Computed values

Formula & Symmetry & Theory & Effective mass of electrons [m_e] \\
\hline
monoclinic LiBa4Pu3O12 & C2/m, no. 12 & DFT (r2SCAN) & 12.00 \\
RbPtPaS3 & Cmcm & r²SCAN+rVV10 & 11.00 \\
orthorhombic BaCuScTeS2 & Cmcm, no. 63 & r²SCAN+rVV10 & 0.83 \\
monoclinic Cs3ScS3 & C2/m, no. 12 & r²SCAN+rVV10 & 1.60 \\